Crystal, System, Theory, Remark, "Coverage-induced shift of the transition-state energy from its clean-surface value, both relative to the gas phase [eV]"
"reaction Mo(C6H6)2* → Mo(cyclo[CCHCHCHCHCH])(C6H6)* + H* on C6H6-precovered Mo(321), C6H6 density 1.2 nm⁻²", periodic surface cell of 1.67 square nanometres, r2SCAN+rVV10//rev-vdW-DF2, the same calculation in rev-vdW-DF2 missed its lab check on clean surfaces' barriers; the clean surface was searched harder than the layer; DFT didn't follow the whole path, 0.83